Calculated properties

Formula & Space group & Functional & Result \\
\hline
GaY$_2$S & No. 63 & r²SCAN & L* 70; a* 0.00; b* (CIELAB color) 3; chroma (C*$_{ab}$) 3 \\
NiPaIrO6 & P42nm & HSE & maximum absolute local magnetic moment on Ni (atomic-sphere integration) 1.70 μB; maximum absolute local magnetic moment on Ir (atomic-sphere integration) 0.87 μB; maximum absolute local magnetic moment on O (atomic-sphere integration) 0.13 μB \\
CoAgKBr$_4$ & No. 82 & r²SCAN+U+rVV10 & Co magnetic moment 2.62 μB; Br magnetic moment 0.04 μB \\
K3Nb2AsSe11 & Cc & r²SCAN+rVV10 shifted to the HSE06 gap & n(0) 2.79; high-frequency dielectric constant 7.78; refractive index at 589 nm 3.37; long-wavelength Δn 0.385; birefringence (λ = 589 nm) 0.513; energy at which direct absorption first reaches 1 per micrometre 2.01 eV \\
ZrCoZnIn & F-43m & r²SCAN & slope of ln(magnetic moment) vs. ln(volume) 2.32; modulus of hydrostatic compression 113 GPa \\
Na$_{3}$ScAl$_{2}$Se$_{6}$ & C2/m & r²SCAN & EFG V$_{zz}$ (Sc) 0.52 ×10²¹ V/m²; scandium electric field gradient (EFG) asymmetry parameter 0.05; modulus of the scandium nuclear quadrupole coupling e²Qq/h 2.79 MHz; Sc NQR frequency ν$_{NQR}$ (highest line) 0.598 MHz; EFG V$_{zz}$ (Al) -0.07 ×10²¹ V/m²; aluminum electric field gradient (EFG) asymmetry parameter 0.47 \\
LaMg2InGa & I4mm & r²SCAN & interband imaginary permittivity ε″ at 3 eV 11; interband imaginary permittivity ε″ at 5 eV 5.9 \\
Al2Te5 & Cmc21 & r²SCAN+rVV10 & computed direct band gap with SOC 1.21 eV \\
Pd$_8$La$_3$Ca & No. 160 & r²SCAN & shortest Pd–Pd distance 2.74 Å; shortest La–Pd distance 3.16 Å; shortest Ca–Pd distance 3.19 Å \\
RbCaFe4As4 & P4/mmm & r²SCAN & ρλ product along the least favorable axis 777 ×10⁻¹⁶ Ω m² \\
PaTl$_4$Se$_4$ & No. 12 & r²SCAN+rVV10 & cell volume per atom 31 Å³/atom \\
IrLaGe & No. 194 & r²SCAN & wavelength at the reflectance minimum 520 nm; reflectivity at the bottom of the spectral dip 45 % \\
Rh$_3$NbTa$_2$ & No. 51 & r²SCAN & 400–700 nm absorption cross section per volume of a sphere in water in the small-particle limit 11 μm²/μm³; 700–1350 nm absorption cross section per volume of a sphere in water in the small-particle limit 4.2 μm²/μm³ \\
Hf2MnRu & Fm-3m & r²SCAN & average Hf Bader charge 1.35 e; average Mn Bader charge -0.67 e; average Ru Bader charge -2.03 e \\
Co$_3$Te$_2$Se$_2$ & No. 12 & r²SCAN & net spin moment 0.0 μB/atom \\
Ga$_4$CuPdMg$_2$ & No. 38 & r²SCAN & free-carrier plasma energy without interband screening 5.85 eV; minimum principal-axis bare plasma energy ħω_p,min 4.99 eV; energy of the lowest plasmon mode 14.35 eV; −ε′/ε″ (633 nm) 0.33; solar-weighted absorptance of an optically thick sample 31 %; visible light transmission (VLT) through a 10 nm film 18 % \\